According to PBEsol on HSE06 geometries, Ti on Hf's site next to interstitial Li in monoclinic HfO2 (space group P21/c) (charge 0, spin 1/2, about C1 symmetry, nucleus: Hf with 7 O at 2.06 to 2.26 Å, 3.39 Å from the atom with the most spin) has a net spin on the atom (in its Voronoi cell) of 0.007 electrons.